La3SnC (I4mm) by HSE06 -> density of states N(E) averaged over approximately E_F ± 0.2 eV 0.666 states/eV per atom
AgLa2Y (I-4m2) by HSE06 (remark: doubtful: the average over energy may be far from the value at the Fermi level itself, and can even change the other way) -> density of states N(E) averaged over approximately E_F ± 0.2 eV 1.280 states/eV per atom
BaVNiP2 (I-4m2), +0.8% biaxial strain in the (110) plane by optB88-vdW -> density of states N(E) averaged over approximately E_F ± 0.2 eV 0.432 states/eV per atom, spin polarisation in the vicinity of the Fermi level 52.85 %, largest atomic spin magnetic moment 0.967 Bohr magnetons
PtIrSi (F-43m) by LDA -> density of states N(E) averaged over approximately E_F ± 0.2 eV 0.291 states/eV per atom, average electron speed at the Fermi level 10.58 10⁵ m/s, G_VRH 100.4 GPa, VRH-averaged elastic modulus E 268.1 GPa, C11 498.7 GPa, C12 156.4 GPa
TlSiTe3 (C2/m) by rVV10 -> density of states N(E) averaged over approximately E_F ± 0.2 eV 0.557 states/eV per atom
Lu2PdAg (P4/mmm) by vdW-DF-cx -> density of states N(E) averaged over approximately E_F ± 0.2 eV 0.655 states/eV per atom, average electron speed at the Fermi level 5.844 10⁵ m/s
SrMg2Pd (R3m) by v2-sregTM -> density of states N(E) averaged over approximately E_F ± 0.2 eV 0.602 states/eV per atom, average electron speed at the Fermi level 5.835 10⁵ m/s
Mn3Ga2Al (Cmmm), sheared by +4.5% between the [010] and [001] axes by PBEsol -> density of states N(E) averaged over approximately E_F ± 0.2 eV 0.498 states/eV per atom, spin polarisation in the vicinity of the Fermi level -33.10 %, largest atomic spin magnetic moment 2.420 Bohr magnetons, elastic strain energy 9.398 meV/atom, shear stress 5.232 GPa
HfZrPtSe6 (P3m1) by rVV10 -> density of states N(E) averaged over approximately E_F ± 0.2 eV 0.098 states/eV per atom, G_VRH 24.34 GPa, VRH-averaged elastic modulus E 60.43 GPa, C11 118.9 GPa, C12 30.19 GPa, C13 15.79 GPa
ScIr2Al3 (P6/mmm), on the lattice of YIr2Al3 by BLYP -> density of states N(E) averaged over approximately E_F ± 0.2 eV 0.598 states/eV per atom
L12 FePt3, +3% axial strain along [110] at fixed cross-section by r2SCAN (remark: not the ground state) -> density of states N(E) averaged over approximately E_F ± 0.2 eV 0.723 states/eV per atom, average electron speed at the Fermi level 4.183 10⁵ m/s, spin polarisation in the vicinity of the Fermi level -23.72 %, largest atomic spin magnetic moment 3.606 Bohr magnetons, elastic strain energy 14.13 meV/atom, uniaxial stress (tension positive) 9.719 GPa; vs observed: unstrained FePt3 (Cu3Au type, Pm-3m): ordered moment = 3.3 μB (for Fe, atomically ordered, neutron diffraction)
BaLaTe2 (R-3m), (0001)-plane biaxial strain: +2% by vdW-DF-cx -> density of states N(E) averaged over approximately E_F ± 0.2 eV 0.509 states/eV per atom, average electron speed at the Fermi level 5.202 10⁵ m/s, elastic strain energy 4.580 meV/atom, average in-plane stress (tensile positive) 1.008 GPa
ZrMoN (P4/nmm), at 8 GPa by optB88-vdW -> density of states N(E) averaged over approximately E_F ± 0.2 eV 0.419 states/eV per atom
Mo4V2C3 (P31m) by LDA -> density of states N(E) averaged over approximately E_F ± 0.2 eV 0.499 states/eV per atom
tungsten tetraboride (WB4) (P63/mmc) by PBEsol -> density of states N(E) averaged over approximately E_F ± 0.2 eV 0.106 states/eV per atom, G_VRH 227.1 GPa, VRH-averaged elastic modulus E 546.9 GPa, C11 567.5 GPa, C12 133.9 GPa, C13 112.4 GPa
Pb5C4Ge (I-4m2), -0.5% biaxial strain in the (001) plane by OFR2 -> density of states N(E) averaged over approximately E_F ± 0.2 eV 0.136 states/eV per atom